At the MS2 level, wurtzite GaN [P63mc] shows a formation energy from the elements of -0.5 eV atom⁻¹. Experiment gives GaN (P63mc) a formation enthalpy of -37.7 kcal/mol, or -0.817 eV/atom (N2 equilibrium pressure).